When an O atom (bonded to 1 In, 1 Ga and 1 Zn at 1.83 to 2.12 Å) in reduced-density amorphous InGaZnO$_{4}$ (ρ = 5.24 g cm⁻³) (defect-free, quenched sample 5) is calculated with HSE06 on r²SCAN geometries (remark: such values missed their lab check; a learned potential made the glass), the ¹⁷O quadrupole coupling C_Q (eQV_zz/h) is 5.87 MHz.